DFT results

- ZnGa2GeN4 (space group I-42m): Boltzmann equation in r2SCAN share of the lattice thermal conductivity that is tunnelling between modes at 300 K by the Boltzmann equation in r2SCAN 0.22 %, ratio of the best direction's lattice thermal conductivity to the worst's at 300 K by the Boltzmann equation in r2SCAN 1.05, lattice thermal conductivity in its worst direction at 300 K by the Boltzmann equation in r2SCAN 84.70 W/(m K), mean width of the phonons, as a share of their frequency, at 300 K by the Boltzmann equation in r2SCAN 0.39 %, mean lattice thermal conductivity at 300 K by the Boltzmann equation in r2SCAN 86.00 W/(m K)